Calculated properties

bare TiN(100) slab, reaction [C6H6O3P]* + Ru(tmm)(CO)3 → [C6H6O3P]Ru(tmm)(CO)2* + CO (Ru(tmm)(CO)3 = tricarbonyl(trimethylenemethane)ruthenium) at a full inhibitor layer of phenylphosphonic acid (bound by PhPO3H2 → PC6H6O3* + ½ H2; 4.5 per nm²), 1.78 nm² supercell, gas pressure 10 Pa | transition-state theory on optB88-vdW//r2SCAN+rVV10 (remark: not checked against measurements; from a constrained structure, not a true saddle; its electronic state is in doubt; the final products' energy is unknown; with estimated vibrations) | log10 of the site-normalized net reaction rate in s⁻¹ at 150 °C, with competing channels neglected: -63.5 | log10 of the site-normalized net reaction rate in s⁻¹ at 250 °C, with competing channels neglected: -51.8 | log10 of the site-normalized net reaction rate in s⁻¹ at 350 °C, with competing channels neglected: -43.8
Si3N4 (amorphous, 4.3 F and 4.3 NH per nm² of surface), reaction N-H* + Hf(MeCp)2Me(OMe) → N-Hf(MeCp)2Me* + MeOH (Hf(MeCp)2Me(OMe) = methoxo(methyl)bis(methylcyclopentadienyl)hafnium), surface cell area 1.16 nm² | optB88-vdW//r2SCAN+rVV10 (remark: not checked against measurements; its edge-sharing tetrahedra may be unusually reactive; one patch of a glass that a learned potential made; the slab has a lower form) | E(adsorbed products) − E(separated reactants): -0.78 eV | ΔE_r for non-interacting reactants going to non-interacting products: -0.13 eV | ΔE_des (gaseous product): 0.65 eV